Computed values

compound & space group & system & functional & remark & result \\
\hline
dititanium nitride & No. 136 & sulfur trapped by the nitrogen vacancy, S coordinated by 6 Ti, vacancy formation energy included, S referenced to S₂ gas and removed N to elemental N & r²SCAN & not checked against measurements & solution energy E_sol excluding zero-point energy 1.82 eV; solution energy E_sol including zero-point energy 1.88 eV \\
tantalum monocarbide & No. 225 & iodine trapped by the tantalum vacancy, I coordinated by 6 C, vacancy formation energy included, I referenced to I2 gas and removed Ta to elemental Ta & r2SCAN+rVV10 on rescaled r2SCAN geometries & not checked against measurements & solution energy E_sol excluding zero-point energy 10.07 eV; solution energy E_sol with r²SCAN ZPE 10.09 eV \\
pentatitanium trisilicide & No. 193 & Be(Ti) defect, most favorable crystallographically distinct site, rich conditions limited only by the pure elements or spontaneous vacancies, no other intermetallics or compounds included & RPBE on r2SCAN geometries & not checked against measurements & solution energy of Be under Ti-rich conditions, relative to bulk Be 1.71 eV; solution energy of Be under Si-rich conditions, relative to bulk Be 0.50 eV \\
V2N & P-31m & interstitial Cd & PBEsol on r2SCAN geometries & not checked against measurements & solution energy of Cd relative to bulk Cd 7.57 eV \\
hafnium monocarbide & No. 225 & Ga(C) defect & r²SCAN & not checked against measurements & solution energy of Ga relative to bulk Ga and diamond 4.12 eV \\
Ta4N5 & I4/m & interstitial W & optB86b-vdW on r2SCAN geometries & not checked against measurements & solution energy of W relative to bulk W 2.44 eV \\
palladium silicide & No. 189 & Alᵢ defect & RPBE on r2SCAN geometries & not checked against measurements & solution energy of Al relative to bulk Al -0.74 eV \\
platinum dialuminide & No. 225 & Re(Al) defect, rich limits from the elemental reference phases or the onset of spontaneous vacancy formation, neglecting secondary compound phases & PBEsol on r2SCAN geometries & not checked against measurements & solution energy of Re under Pt-rich conditions, relative to bulk Re 1.55 eV; solution energy of Re under Al-rich conditions, relative to bulk Re 2.85 eV \\
Co_i in amorphous Ta₂O₅ & - & charge q = +3, EF − E_VBM = Eg/2, mean of the per-cell minimum-energy sites & DD-PBE0 on r2SCAN geometries & not checked against measurements; a learned potential made the glass & solution energy relative to an isolated Co atom -4.23 eV \\
rhodium silicide & No. 62 & iodine trapped by the rhodium vacancy, I with 5 Rh and 5 Si neighbors, one Si leaving its site to form the antisite Si_Rh, incl. vacancy formation, μ_I from HI consumed and H₂ released, μ_Rh from pure Rh & r²SCAN & not checked against measurements & solution energy E_sol excluding zero-point energy 6.27 eV; solution energy E_sol including zero-point energy 6.30 eV \\
trimolybdenum silicide & No. 223 & Reᵢ defect & RPBE on r2SCAN geometries & not checked against measurements; it pushes an atom of Si off its site & solution energy of Re relative to bulk Re 6.72 eV \\
gold & No. 225 & W(Au) defect & RPBE on r2SCAN geometries & not checked against measurements & solution energy of W relative to bulk W 2.19 eV \\
iridium monosilicide & No. 62 & fluorine trapped by the silicon vacancy, F uptake from HF with H₂ evolution, at a site bordered by 4 Ir, counting the cost of creating the vacancy by moving one Si to its elemental phase & r2SCAN+rVV10 on rescaled r2SCAN geometries & not checked against measurements & solution energy E_sol excluding zero-point energy 4.63 eV; solution energy E_sol with r²SCAN ZPE 4.55 eV \\
Zr_i in a-SiN:H ([H] = 20 at.%) & - & net charge 0, mean of per-cell minimum-energy sites & r2SCAN+rVV10 on r2SCAN geometries & not checked against measurements; the glass is a bond-switching model; the guest binds to a flaw of the glass in some cells & solution energy relative to bulk Zr -1.12 eV; solution energy relative to an isolated Zr atom -7.08 eV \\
ditantalum nitride & No. 162 & Gaᵢ defect & PBEsol on r2SCAN geometries & not checked against measurements; it pushes an atom of N off its site & solution energy of Ga relative to bulk Ga 5.45 eV \\
glassy TiSi₂O₆ & - & one NO molecule, min.-energy site, 1 cell, d(center–nearest atom) = 2.79 Å in pristine glass, min. contact d(N···Ti) = 2.64 Å & rev-vdW-DF2 on r2SCAN+rVV10 geometries & not checked against measurements; a learned potential made the glass; the search can miss sites where the gas takes an electron or reacts & gas insertion energy E_ins (w.r.t. the free gas, negative for binding) -0.38 eV \\
NbAl3 & I4/mmm & Sc on Al's site, the lowest of the inequivalent sites, rich limits set by the pure elements or spontaneous vacancies, ignoring other compounds & r²SCAN & not checked against measurements & solution energy of Sc under Nb-rich conditions, relative to bulk Sc 0.00 eV; solution energy of Sc under Al-rich conditions, relative to bulk Sc 0.64 eV \\
ScAl & No. 221 & Sn(Al) defect & RPBE on r2SCAN geometries & not checked against measurements & solution energy of Sn relative to bulk Sn and bulk Al 0.15 eV \\
Mo_i in amorphous Al₃O₃N & - & charge q = +3, EF − E_VBM = Eg/2, mean of the per-cell minimum-energy sites & HSE06 on r2SCAN geometries & not checked against measurements; a learned potential made the glass; the glass settled further in some cells & solution energy relative to an isolated Mo atom -1.86 eV \\
Ru2Al3 & I4/mmm & interstitial P, most stable site, P next to 2 Al and 4 Ru, P taken from PH3 with release of H2 & PBEsol on rescaled r2SCAN geometries & not checked against measurements & solution energy E_sol excluding zero-point energy 2.22 eV; solution energy E_sol with r²SCAN ZPE 2.07 eV \\
Ir_i in amorphous Si₂N₂O & - & charge q = +3, EF − E_VBM = Eg/2, mean of the per-cell minimum-energy sites & DD-PBE0 on r2SCAN geometries & not checked against measurements; a learned potential made the glass; the guest binds to a flaw of the glass in some cells & solution energy relative to an isolated Ir atom 1.57 eV \\
an extra Ta atom in fluorosilicate glass (SiOF) with 7% F & - & charge +3, Fermi level at mid-gap, mean over cells' lowest sites & r2SCAN+rVV10 on r2SCAN geometries & not checked against measurements; the glass is a bond-switching model & solution energy relative to bulk Ta 7.02 eV; solution energy relative to an isolated Ta atom -1.29 eV \\
W_i in amorphous Si₄O₅N₂ & - & charge q = +2, EF − E_VBM = Eg/2, mean of the per-cell minimum-energy sites & r²SCAN & not checked against measurements; a learned potential made the glass & solution energy relative to bulk W 5.97 eV; solution energy relative to an isolated W atom -1.96 eV \\
cobalt disilicide & No. 225 & argon trapped by the silicon vacancy, Ar coordinated by 4 Co and 6 Si, vacancy formation energy included, Ar referenced to Ar gas and removed Si to elemental Si & PBEsol on rescaled r2SCAN geometries & not checked against measurements & solution energy E_sol excluding zero-point energy 7.35 eV; solution energy E_sol with r²SCAN ZPE 7.39 eV \\
Rh_i in amorphous GeS₂ & - & net charge 0, mean of per-cell minimum-energy sites & HSE06 on r2SCAN geometries & not checked against measurements; a learned potential made the glass; the guest binds to a flaw of the glass in some cells; the glass settled further in some cells & solution energy relative to an isolated Rh atom -4.92 eV \\
RuTi & No. 221 & Be(Ti) defect, rich limits from the elemental reference phases or the onset of spontaneous vacancy formation, neglecting secondary compound phases & RPBE on r2SCAN geometries & not checked against measurements; may not be converged with the cell's size & solution energy of Be under Ru-rich conditions, relative to bulk Be -0.60 eV; solution energy of Be under Ti-rich conditions, relative to bulk Be 0.88 eV \\
nickel monoaluminide & No. 221 & Nb(Al) defect, rich limits from the elemental reference phases or the onset of spontaneous vacancy formation, neglecting secondary compound phases & r²SCAN & not checked against measurements & solution energy of Nb under Ni-rich conditions, relative to bulk Nb 0.25 eV; solution energy of Nb under Al-rich conditions, relative to bulk Nb 1.31 eV \\
an extra W atom in hydrogenated amorphous silicon carbonitride (SiCN:H) with 21% H & - & charge +4, Fermi level at mid-gap, mean over cells' lowest sites & DD-PBE0 on r2SCAN geometries & not checked against measurements; the glass is a bond-switching model; the guest binds to a flaw of the glass in some cells; the glass settled further in some cells & solution energy relative to an isolated W atom -0.86 eV \\
Si₅₂N₅₆H₁₆ model of Si-rich a-SiN:H with 13% hydrogen content & - & one triplet O2 molecule, min.-energy site, 1 cell, d(center–nearest atom) = 2.16 Å in pristine glass, min. contact d(O···H) = 2.08 Å & r2SCAN on r2SCAN+rVV10 geometries & not checked against measurements; the glass is a bond-switching model; the search can miss sites where the gas takes an electron or reacts & gas insertion energy E_ins (w.r.t. the free gas, negative for binding) 0.21 eV \\
molybdenum mononitride & No. 62 & Sc(Mo) defect & optB86b-vdW on r2SCAN geometries & not checked against measurements; the perfect host can distort, which makes this less sure & solution energy of Sc relative to bulk Sc and bulk Mo -2.55 eV \\
tantalum mononitride & No. 187 & Os(N) defect, rich limits from the elemental reference phases or the onset of spontaneous vacancy formation, neglecting secondary compound phases & RPBE on r2SCAN geometries & not checked against measurements; may not be converged with the cell's size & solution energy of Os under Ta-rich conditions, relative to bulk Os 8.98 eV; solution energy of Os under N-rich conditions, relative to bulk Os 10.87 eV \\
zirconium mononitride & No. 225 & Rh(N) defect & RPBE on r2SCAN geometries & not checked against measurements & dissolution energy of Rh with bulk Rh and N₂ as reference states 5.06 eV \\